DFT results

compound & system & theory & remark & result \\
\hline
initially bare MgO(100), after adsorbing 0.7 HCl per nm² & 1.41 nm² cell & RPBE//r²SCAN+rVV10 & - & shift of the vacuum level from the unmodified surface (against the potential deep in the slab) 0.88 eV \\
SiH$_{2}$Cl$_{2}$ on TiN(111) with the next N layer replaced by a full layer of O & coverage 1.08 per nm², intact & r²SCAN+rVV10 & an idealized termination & shortest nonbonded distance from adsorbate Cl to surface Ti 3.89 Å; largest change in Si-Cl bond length on adsorption 0.002 Å; largest change in Si-H bond length on adsorption 0.000 Å \\
clean RuAl(110) & N atom (bonded to H and 2 C, and to Ru of the surface) of intact adsorbed HNEtMe, coverage 1.00 per nm² & r²SCAN ΔSCF on r²SCAN+rVV10 geometries & its lab check passed, but had no case like this & core-level N 1s binding energy (from the Fermi level, calibrated to one measured line) 400.03 eV \\
decomposition of surface-bound SiCl to Cl* and Si* on Si-terminated CoSi$_{2}$ (111) & - & RPBE//rev-vdW-DF2 & - & activation barrier from the adsorbed reactant 0.93 eV \\